Calculated properties

Crystal & Space group & Functional & Remark & Result \\
\hline
AcFeTcO₆ & P312 & r2SCAN+U & - & basal-plane hole effective mass 3.2 m_e \\
AgO & P42/mmc & DFT-r2SCAN & - & Drude plasma frequency 3.34 eV; root-mean-square Fermi velocity 3.79 ×10⁵ m/s; figure of merit ρ0λ 17.7 ×10⁻¹⁶ Ω m²; lowest free-carrier plasma energy 2.95 eV; highest plasma frequency ωp in any direction 4.02 eV; product of resistivity and electron mean free path along the most favourable axis 12.7 ×10⁻¹⁶ Ω m² \\
Mg₃RhPd₂ & P4/mmm & DFT-r2SCAN & - & bare intraband plasma frequency ħω_p 5.25 eV; minimum unscreened ħω_p over polarizations 5.16 eV; lowest plasmon excitation energy 14.70 eV; −ε′/ε″ (633 nm) 0.85; solar absorptance of an opaque sample 32 %; daylight transmittance of a 10 nm film 35 % \\
Ba₃Bi₂MgO₉ & P3̄m1 & DFT-r2SCAN & - & G-modulus 75.3 GPa; tensile modulus 186 GPa; Poisson's ratio (μ) 0.23; crystal density 7.47 g/cm3; bulk modulus 116 GPa; elastic anisotropy (universal index) 0.04 \\
CuCoAs₂O₇ & P1 & r2SCAN+U & - & single-crystal elastic constant C24 0.9 GPa; single-crystal elastic constant C25 2.6 GPa; single-crystal elastic constant C26 29.5 GPa; single-crystal elastic constant C34 -4.5 GPa; single-crystal elastic constant C35 -2.2 GPa; single-crystal elastic constant C36 13.5 GPa \\
La₂FeAgN & P4/mmm & DFT-r2SCAN & - & bare intraband plasma frequency ħω_p 3.18 eV; minimum unscreened ħω_p over polarizations 3.10 eV; lowest plasmon excitation energy 11.29 eV; solar absorptance of an opaque sample 47 %; daylight transmittance of a 10 nm film 32 %; hyperbolic bandwidth 0.00 eV \\
Mg₁₄GaBi & Amm2 & DFT-r2SCAN & - & Bi quadrupolar coupling constant CQ (absolute value) 99.9 MHz; highest-frequency Bi NQR line 16.3 MHz \\
MgZn₁₃ & Fm3̄c & DFT-r2SCAN & - & bare intraband plasma frequency ħω_p 4.80 eV; lowest plasmon excitation energy 11.89 eV; −ε′/ε″ (633 nm) 0.50; solar absorptance of an opaque sample 25 %; daylight transmittance of a 10 nm film 7 %; mean ε2 over 800–2500 nm (interband only, no Drude term) 66 \\
UTe₄Br₅ & P1̄ & r2SCAN+rVV10 & - & valence-band separation Ev1 − Ev2 within the VBM spin channel 0.00 eV \\
Y2Rh4GaGe3 & P-4m2 & DFT-r2SCAN & - & 4p-projected electron count per Ga site in the occupied bands 2.1; occupied Ga 4p band centre relative to EF -3.51 eV; 4s-projected electron count per Ge site in the occupied bands 1.3; occupied Ge 4s band centre relative to EF -9.48 eV; 4p-projected electron count per Ge site in the occupied bands 2.8; occupied Ge 4p band centre relative to EF -3.71 eV \\
CuPtWO₆ & Pc & r2SCAN+U & - & 2p-projected electron count per O site in the occupied bands 4.9; O 2p-band center vs. VBM (occupied states) -3.83 eV \\
α-neodymium metaborate & - & DFT-r2SCAN & - & single-crystal elastic constant C11 197 GPa; single-crystal elastic constant C12 81.4 GPa; single-crystal elastic constant C13 113 GPa; single-crystal elastic constant C22 254 GPa; single-crystal elastic constant C23 120 GPa; single-crystal elastic constant C33 226 GPa \\
Na3LiNiRuO6 & C2 & r2SCAN+U & - & electron effective mass m* 18.00 m_e \\
BaLaAuTeSe₂ & Cmcm & r2SCAN+rVV10 & elastically unstable & crystal density 6.81 g/cm3 \\
LiSrTa₂O₆(OH) & Ama2 & DFT-r2SCAN & - & 5d-projected electron count per Ta site in the occupied bands 2.3; Ta 5d-band center vs. VBM (occupied states) -3.58 eV; 2p-projected electron count per O site in the occupied bands 5.0; O 2p-band center vs. VBM (occupied states) -2.21 eV; 1s-projected electron count per H site in the occupied bands 0.3; H 1s-band center vs. VBM (occupied states) -5.83 eV \\
YRhCuSi₂ & I4̄m2 & DFT-r2SCAN & - & EFG Vzz (Y) -0.17 ×10²¹ V/m²; ηQ(Y) 0.00; EFG Vzz (Rh) -3.22 ×10²¹ V/m²; ηQ(Rh) 0.00; EFG Vzz (Cu) 1.80 ×10²¹ V/m²; ηQ(Cu) 0.00 \\
LiMg₁₄MnO₁₆ & Pmmm & r2SCAN+U & - & opposite-spin valence band edge below the VBM 1.48 eV; opposite-spin conduction band edge above the CBM 1.92 eV \\
Ca4Al6O12S & I-43m & DFT-HSE06 & - & calculated smallest valence-to-conduction band separation at the same k-point 4.96 eV; calculated band gap including spin-orbit coupling 4.94 eV \\
SrPdIn2Ge & I4mm & DFT-r2SCAN & - & distance between the nearest palladium and germanium atoms 2.48 Å; distance between the nearest palladium and indium atoms 2.71 Å; distance between the nearest strontium and germanium atoms 3.34 Å \\
SnO₂Se₂Cl₈ & C2/c & r2SCAN+rVV10 & - & effective mass of electrons along the crystallographic b axis 0.77 m_e; conduction-band effective mass normal to the (001) plane 0.99 m_e; electron m* (∥ a) 2.8 m_e \\
Ca₂Ge₂Si & C2/m & DFT-r2SCAN & - & ρλ figure of merit along the worst transport axis 74.4 ×10⁻¹⁶ Ω m² \\
La₃IrAg₂ & Cmmm & DFT-r2SCAN & - & 5d-projected electron count per La site in the occupied bands 2.3; occupied La 5d band centre relative to EF -2.15 eV; 4f-projected electron count per La site in the occupied bands 0.2; occupied La 4f band centre relative to EF -1.85 eV; 5d-projected electron count per Ir site in the occupied bands 8.0; occupied Ir 5d band centre relative to EF -2.46 eV \\
ordered Mg₀.₈Hg₀.₂S & R3m & r2SCAN + SOC & - & hole-band spin splitting 12 meV; linear spin-splitting coefficient for holes 0.35 eV Å; conduction-band spin splitting Δc 0.00 meV; linear spin-splitting coefficient of the conduction band 0.08 eV Å \\
K₂MoO₃(SeO₃) & P2₁/c & DFT-r2SCAN & - & effective electron mass at 5° to the [101̄] direction 14 m_e; effective electron mass at 19° to the [101] direction 21 m_e; effective mass of electrons along the crystallographic b axis 24 m_e \\